[optB88-vdW] ordered VWS3.5Se0.5 (Pm): cell volume per atom = 18 Å^3/atom
[PBE+D3(BJ)] BiInSe3 (P21/m): cell volume per atom = 27 Å^3/atom
[PET-MAD-S 1.6 (machine-learned potential)] Zn8Se2Te5S (Pm): cell volume per atom = 26 Å^3/atom
[PBEsol] Na2TiWO6 (R3): cell volume per atom = 11 Å^3/atom